Calculated properties

gaseous iPrCpH, name: 1-isopropylcyclopentadiene
functional: ωB97X-D3(BJ)
length of the shortest C-H bond: 1.092 Å
r_max(C–H): 1.107 Å
shortest C–C bond: 1.348 Å
longest C–C bond distance: 1.537 Å

gaseous HNEtMe, name: ethylmethylamine
functional: ωB97X-D3(BJ)
length of the shortest C-H bond: 1.101 Å
r_max(C–H): 1.113 Å
bond length d_C–C: 1.522 Å
bond length between C and N: 1.457 Å
bond length between N and H: 1.014 Å

gaseous CF3CH2CH3⁺, doublet, cation of: 1,1,1-trifluoropropane
functional: ωB97X-D3(BJ)
length of the shortest C-H bond: 1.090 Å
r_max(C–H): 1.114 Å
shortest C–C bond: 1.463 Å
longest C–C bond distance: 1.963 Å
bond length between C and F: 1.286 Å

gaseous HNiPr2, name: diisopropylamine
functional: ωB97X-D3(BJ)
length of the shortest C-H bond: 1.101 Å
r_max(C–H): 1.111 Å
bond length d_C–C: 1.528 Å
bond length between C and N: 1.465 Å
bond length between N and H: 1.015 Å